Calculated properties

MACE-MPA-0 (machine-learned potential) predicts that Ge3Ga2Te6 (R3m) (remark: doubtful: it includes the strain energy of another functional's geometry) has an enthalpy of formation of -0.17 eV/atom.